{"formula": "heavily doped InP (F-43m) with 3.12% substitution of In by Sn ([Sn] = 6.1×10²⁰ cm⁻³)", "case": "periodically arranged neutral impurities, cell dimensions from r2SCAN+rVV10 for the undoped crystal, no spin-orbit interaction", "xc": "TASK on r2SCAN geometries", "remark": "not checked against measurements", "calculated band gap of the undoped host [eV]": 1.814}
{"formula": "anatase TiO₂ (100) (bulk I41/amd, free-standing slab, 8 cation layers)", "case": "bare surfaces", "xc": "one-shot HSE06 on r2SCAN+rVV10 orbitals and geometries", "remark": "this method missed its lab check; the k-mesh can miss a band edge", "ionisation energy (from the bulk band edge, mean of both faces) [eV]": 8.10}
{"formula": "5-layer stack of WS2 in AbA BcB AbA BcB CaC stacking", "case": "anion positions in capital letters, lowest atomic plane first", "xc": "optB86b-vdW", "remark": "not checked against measurements", "mean electrostatic potential at layer 2's atoms minus layer 1's (from the bottom) [mV]": -48.8, "mean electrostatic potential at layer 3's atoms minus layer 2's (from the bottom) [mV]": 56.4, "mean electrostatic potential at layer 4's atoms minus layer 3's (from the bottom) [mV]": -57.3, "mean electrostatic potential at layer 5's atoms minus layer 4's (from the bottom) [mV]": -64.3}
{"formula": "Ge-I", "case": "Mn interstitial migration, path: the lowest for long-range travel, charge +2", "xc": "PBEsol", "remark": "the same calculation in r2SCAN missed its lab check", "lowest principal value of the saddle's elastic dipole less the ground state's orientation average (positive if it expands the crystal) [eV]": 1.8, "middle principal value of the saddle's elastic dipole less the ground state's orientation average (positive if it expands the crystal) [eV]": 1.8, "highest principal value of the saddle's elastic dipole less the ground state's orientation average (positive if it expands the crystal) [eV]": 3.3}
{"formula": "gas-phase NH₂⁺ formation via e⁻ + AlF(NH₂)₂ → AlF(NH₂) + NH₂⁺ + 2e⁻", "xc": "ωB97M-V//ωB97X-D3(BJ)", "remark": "not checked against measurements", "thermochemical threshold energy at 0 K [eV]": 15.79}
{"formula": "gas-phase dissociative electron attachment e⁻ + Al(nPr)Cl → Al(nPr) + Cl⁻", "xc": "B2GP-PLYP-D3(BJ)//ωB97X-D3(BJ)", "remark": "not checked against measurements", "thermochemical threshold energy at 0 K [eV]": 0.19}
{"formula": "m-phase HfO₂ (P21/c) containing indium at 3.12% and tantalum at 3.12% of all cations", "case": "fully relaxed, single Hf₃₀InTaO₆₄ SQS", "xc": "LDA", "remark": "not checked against measurements", "energy relative to the polar Pca21 phase [meV per formula unit]": -46.6}
{"formula": "nitrogen incorporated in place of oxygen in a low-density amorphous InGaZnO₄ network (mass density 4.75 g/cm³)", "case": "original O-site coordination: 1 Ga + 2 Zn at 1.80, 1.91 and 2.10 Å, respectively", "xc": "HISS", "remark": "a learned potential made the glass; not checked against measurements, and a related check on crystals missed; a single hole may be bound too weakly; one site in one model", "transition level below conduction band (+1/0) [eV]": 1.91, "transition level below conduction band (0/-1) [eV]": 0.70, "transition level above valence band (+1/0) [eV]": 1.69, "transition level above valence band (0/-1) [eV]": 2.89}
{"formula": "TiSi₂", "sg": "Fddd", "case": "Br at an interstitial site, Br pushes one Si aside and takes its lattice position, HBr/H₂ atmosphere at 1 bar of each gas, barring compound formation", "xc": "RPBE on rescaled r2SCAN geometries", "remark": "not checked against measurements", "log10 of the solubility in Br atoms per host atom (100 °C)": -70.6, "log10 of the solubility in Br atoms per host atom (400 °C)": -41.5, "log10 of the solubility in Br atoms per host atom (800 °C)": -27.9}
{"formula": "tetragonal (P42/nmc) Hf0.5Zr0.5O2 with Sc on 6.25% of the cation sites and compensating vacancies on 1.56% of the O sites", "case": "clamped to the polar phase's (001) plane at 0% biaxial strain, in its own lowest orientation, one quasi-random Hf15Zr15Sc2O63 cell", "xc": "LDA", "remark": "the same calculation in r2SCAN+rVV10 missed its lab check", "energy relative to the polar Pca21 film [meV per formula unit]": 30.3}
{"formula": "gas-phase reaction IrBr4 → IrBr3 + Br", "xc": "a collision-limit estimate on PBE0-D3(BJ)", "remark": "not checked against measurements; a ground state's spin is unsure", "log10 of an upper bound on the high-pressure rate constant in s⁻¹ (200 °C)": -4.0, "log10 of an upper bound on the high-pressure rate constant in s⁻¹ (300 °C)": -0.4, "log10 of an upper bound on the high-pressure rate constant in s⁻¹ (400 °C)": 2.2}
{"formula": "gaseous TaHCl3⁻", "case": "anion of: trichlorohydridotantalum", "xc": "ωB97M-V//ωB97X-D3(BJ)", "ground-state spin multiplicity": 3}
{"formula": "monoclinic HfO₂ (P21/c) alloyed with Zr at 50% of the metal sites", "case": "fully relaxed, single Hf₁₆Zr₁₆O₆₄ SQS", "xc": "r2SCAN+rVV10", "remark": "not checked against measurements", "energy relative to the polar Pca21 phase [meV per formula unit]": -38.9}
{"formula": "amorphous indium gallium zinc oxide with an atomic ratio of In:Ga:Zn = 1:2:1", "case": "Ga atom (neighbours O at 1.83, 1.83, 1.88 and 1.89 Å; nearest metal In at 2.99 Å; 4.7 Å from the defect) at an O vacancy (charge +1; the missing O was bonded to 1 In and 2 Ga; nearest metals Ga at 1.7 Å, In at 2.7 Å, Ga at 2.9 Å, Ga at 3.0 Å and Zn at 3.1 Å)", "xc": "r²SCAN", "remark": "not checked against measurements; a learned potential made the glass; this method's Ga and In couplings were 30 to 70% too small in two measured radicals; the isotropic part lacks core polarization; this form is never the stable one in HSE06", "isotropic ⁶⁹Ga hyperfine coupling [MHz]": 56.4, "principal ⁶⁹Ga hyperfine value (smallest in size) [MHz]": 54.0, "principal ⁶⁹Ga hyperfine value (middle in size) [MHz]": 54.2, "principal ⁶⁹Ga hyperfine value (largest in size) [MHz]": 61.0}
{"formula": "Ga₃Rh", "sg": "P4₂/mnm", "case": "r2SCAN lattice parameters and atomic positions", "xc": "r2SCAN with spin–orbit coupling", "ballistic conductance per area (across the (001) plane) [×10¹⁵ S/m²]": 0.159, "ballistic conductance per area (across the (100) plane) [×10¹⁵ S/m²]": 0.102, "ballistic conductance per area (across the (110) plane) [×10¹⁵ S/m²]": 0.103, "ballistic conductance per area (across the (101) plane) [×10¹⁵ S/m²]": 0.133, "ballistic conductance per area (across the (111) plane) [×10¹⁵ S/m²]": 0.126}
{"formula": "3C-SiC crystal (F-43m) with 3.0×10²¹ boron atoms per cubic centimeter incorporated on 6.25% of its carbon sites", "case": "regularly spaced neutral dopants, constrained to the pristine r2SCAN cell, no SO coupling", "xc": "LAK on r2SCAN geometries", "remark": "not checked against measurements", "dopant scattering potential for holes (rms matrix element times cell volume, between states 1.02 Å⁻¹ apart and 0.17 eV from the band edge) [eV Å³]": 100}
{"formula": "amorphous SiO₂ slab bearing 4.1 OH per square nanometer of surface", "case": "band of the rock of CH3 bonded to C (mixed with the rock of CH3 bonded to N; rock of CH2 bonded to C and N; the highest in wavenumber of 4 such; one mode per cell) at the reacting site after the step O-H* + Hf(NEtMe)4 → O-Hf(NEtMe)3* + HNEtMe, lateral cell size 1.5 nm²", "xc": "r2SCAN+rVV10", "remark": "such values missed their lab check in r2SCAN+rVV10; one small patch, and a learned potential made the glass; the product may have lower forms", "harmonic wavenumber [cm-1]": 1231}
{"formula": "Ca-substituted wurtzite Al₀.₆₇Sc₀.₃₃N, 6.25% on cation sites, with 2.08% of N sites vacant to compensate", "case": "fully relaxed, single Al₂₉Sc₁₆Ca₃N₄₇ SQS", "xc": "r2SCAN+rVV10", "remark": "this method missed its lab check", "electromechanical coupling kt² [%]": 19.8}
{"formula": "amorphous In-Ga-Zn oxide (In:Ga:Zn = 3:1:1)", "case": "Zn atom (bonded to 4 O; 2.37 Å from the defect) at interstitial H (charge -1; as a hydroxyl; nearest metals Zn at 2.3 Å, Zn at 2.4 Å, Ga at 2.5 Å, Ga at 2.6 Å and In at 2.6 Å)", "xc": "r²SCAN", "remark": "not checked against measurements; a learned potential made the glass; it may ionize in a larger cell; metals trap two of the electrons, and in HSE06 such forms are almost never as stable as charge +1; without the cell's charged background, about 0.2 eV higher per unit of positive charge; with the core hole its sign may differ", "initial-state Zn 1s binding-energy shift (relative to its element's mean in the defect-free film) [eV]": 0.33, "initial-state Zn 1s binding-energy shift (relative to the same atom without the defect) [eV]": -0.24}
{"formula": "clean 2×1 Si(001) with all top-layer sites occupied by phosphorus", "case": "neutral As atom on Si's site, 2.36 nm² slab cell", "xc": "r2SCAN+rVV10", "remark": "this method missed its lab check", "segregation energy from the ninth atomic layer to the second atomic layer (negative if favourable) [eV]": 0.02, "segregation energy from the ninth atomic layer to the third atomic layer (between the dimer rows) (negative if favourable) [eV]": 0.06, "segregation energy from the ninth atomic layer to the third atomic layer (under a dimer row) (negative if favourable) [eV]": -0.21, "segregation energy from the ninth atomic layer to the fourth atomic layer (between the dimer rows) (negative if favourable) [eV]": 0.05, "segregation energy from the ninth atomic layer to the fourth atomic layer (under a dimer row) (negative if favourable) [eV]": -0.11, "segregation energy from the ninth atomic layer to the sixth atomic layer (negative if favourable) [eV]": -0.02}
{"formula": "F/Si(100)-(2×1) with F-Si-Si-F dimers", "case": "etch step (*Si)2(*SiF)SiF + HF(g) → (*Si)(*SiF)SiF2 + *SiH (HF breaking the Si-Si back bond; biaxially strained by -2%), periodic slab with a lateral area of 1.14 nm²", "xc": "HSE06-D3(BJ)//r2SCAN+rVV10 with a ωB97M-V cluster correction", "remark": "r2SCAN+rVV10 missed its lab check on barriers", "activation barrier (from the adsorbed state) [eV]": 1.74, "transition-state energy (relative to the separated reactants) [eV]": 1.40, "reverse barrier [eV]": 2.09, "overall barrier (largest rise from any state to a later one) [eV]": 1.74}
{"formula": "BN", "sg": "F-43m", "case": "interstitial H, charge +1, Cs symmetry", "xc": "HSE06 at r2SCAN's lattice", "bond length H-N (at the defect) [Å]": 1.005, "distance H···N (to the nearest acceptor that the defect's H faces) [Å]": 1.726}
{"formula": "wurtzite-structure (B4) CoO(0001) with 5.7 bridging OH per nm², standing in for the native oxide of cobalt", "case": "reaction Ru(tmm)(CO)3 → C7H5O3Ru* + H* (by C-H scission, and then H2O leaves to the gas; Ru(tmm)(CO)3 = tricarbonyl(trimethylenemethane)ruthenium) at a full inhibitor layer of acetylacetone (enol) (bound by Hacac + OH* → C5H7O2* + H2O; 2.8 per nm²), less one molecule per cell,, 1.40 nm² slab cell, gas phase at 10 Pa", "xc": "transition-state theory on HSE06-D3(BJ)//r2SCAN+rVV10", "remark": "not checked against measurements; an unconfirmed saddle; other bonds change too; with estimated vibrations", "Arrhenius activation energy of the reaction from the adsorbed state (250 °C) [eV]": 0.71, "log10 of the rate constant of the reaction from the adsorbed state in s⁻¹ (250 °C)": 5.7, "log10 of the reverse rate constant in s⁻¹ (250 °C)": 11.3, "log10 of the reaction probability per collision (250 °C)": -8.7}
{"formula": "interstitial O at the asymmetric 40.5° grain boundary (5 -14 3)/(-5 -13 6) (Σ23) in bcc Mo", "case": "site ranked 27 of 86 from the most stable by a learned potential, 0.66 solute atoms per nm²", "xc": "PBEsol + Landauer transport", "remark": "the same calculation in r2SCAN missed its lab check on pure metals' clean boundaries", "specific resistance added to the clean boundary's [fΩ m²]": 0.031, "specific resistance [fΩ m²]": 0.922, "mean electron reflection probability (incident from the (5 -14 3) grain) [%]": 53.9, "mean electron reflection probability (incident from the (-5 -13 6) grain) [%]": 53.4, "Landauer conductance per area [×10¹⁵ S/m²]": 0.5820}